Calculated properties

crystal  space group  system  lab value  functional  result
nickel monosilicide (NiSi)  -  (001) film, thickness: approx. 8 Å  -  GGA-PBE  length of lattice vector a 3.351 Å; length of lattice vector b 5.190 Å; mean distance to the closest neighbouring atom 2.283 Å; thickness d from the bottommost to the topmost atom 7.124 Å
H3Li2Rb  P-3m1  -  -  GGA-PBE  length of lattice vector a 3.339 Å; cell parameter along the c axis 8.429 Å
NbWSSe3  Pmm2  -  -  r2SCAN+rVV10  length of lattice vector a 3.357 Å; length of lattice vector b 12.79 Å; cell parameter along the c axis 5.809 Å
S-phase Al2CuMg  -  Ni_Cu, 12.5% Ni substitution  -  GGA-PBE  length of lattice vector a 3.988 Å; length of lattice vector b 9.285 Å; cell parameter along the c axis 7.143 Å; doped-site bond distance d_avg, averaged over the 9 nearest neighbours 2.560 Å; ΔV/V (per-atom volumes) -0.599 %
ordered Ba0.75Sr0.25MoO4  P1  -  -  GGA-PBEsol  length of lattice vector a 5.523 Å; length of lattice vector b 7.356 Å; cell parameter along the c axis 10.73 Å
CdMgTe3Zn  P3m1  -  -  GGA-PBE  length of lattice vector a 4.544 Å; cell parameter along the c axis 11.20 Å
ordered Ge0.5Si0.5SSe  P1  Br_Se, 1-in-12 replacement  -  GGA-PBE  length of lattice vector a 5.743 Å; length of lattice vector b 6.112 Å; cell parameter along the c axis 6.185 Å; doped-site bond distance d_avg, averaged over the 2 nearest neighbours 2.631 Å; ΔV/V (per-atom volumes) 2.411 %
ordered Ga0.75Al0.25Sb  R3m  Pb_Al, 1-in-4 replacement  -  GGA-PBEsol  length of lattice vector a 4.376 Å; cell parameter along the c axis 42.66 Å; doped-site bond distance d_avg, averaged over the 4 nearest neighbours 2.893 Å; ΔV/V (per-atom volumes) 2.542 %
CuPt-ordered InGaP2  R3m  -  -  r²SCAN  length of lattice vector a 4.013 Å; cell parameter along the c axis 19.75 Å; density ρ 4.458 g/cc; mean distance to the closest neighbouring atom 2.409 Å; separation of the closest pair of atoms 2.353 Å
ordered Ta0.5Nb0.5Co2  F-43m  Mn_Co, 1-in-16 replacement  -  GGA-PBE  length of lattice vector a 6.733 Å; doped-site bond distance d_avg, averaged over the 6 nearest neighbours 2.364 Å; ΔV/V (per-atom volumes) 0.505 %
HfN3NbTi  C2  P_N (site 2 of 3), 1-in-15 replacement  -  GGA-PBEsol  length of lattice vector a 5.422 Å; length of lattice vector b 9.383 Å; cell parameter along the c axis 3.137 Å; doped-site bond distance d_avg, averaged over the 6 nearest neighbours 2.380 Å; ΔV/V (per-atom volumes) 3.597 %
ordered Si0.5Sn0.5  R-3m  Al_Sn, 7.14% Al substitution  -  GGA-PBEsol  length of lattice vector a 4.133 Å; cell parameter along the c axis 21.28 Å; doped-site bond distance d_avg, averaged over the 4 nearest neighbours 2.551 Å; ΔV/V (per-atom volumes) -1.690 %
GeO4Zr  Cmmm  -  -  r²SCAN  length of lattice vector a 6.529 Å; length of lattice vector b 6.682 Å; cell parameter along the c axis 3.066 Å; density ρ 5.657 g/cc; mean distance to the closest neighbouring atom 1.938 Å; separation of the closest pair of atoms 1.881 Å
ordered Zr0.5Ti0.5N  P-6m2  Ta_Zr, 25% Ta substitution  -  r²SCAN  length of lattice vector a 3.044 Å; cell parameter along the c axis 5.303 Å; doped-site bond distance d_avg, averaged over the 6 nearest neighbours 2.194 Å; ΔV/V (per-atom volumes) -1.662 %
SbPO4  P21/m  Ge substituting for P, 1 in 4  -  PBE+D3(BJ)  length of lattice vector a 4.748 Å; length of lattice vector b 6.862 Å; cell parameter along the c axis 5.057 Å; doped-site bond distance d_avg, averaged over the 4 nearest neighbours 1.770 Å; ΔV/V (per-atom volumes) 0.562 %
α-stannous oxide  P4/nmm  biaxially strained by +1.2% in the (001) plane  unstrained SnO (tetragonal PbO (B10) type, P4/nmm): a = 3.804, c = 4.826 Å  PBE+D3(BJ)  length of lattice vector a 3.883 Å; cell parameter along the c axis 4.719 Å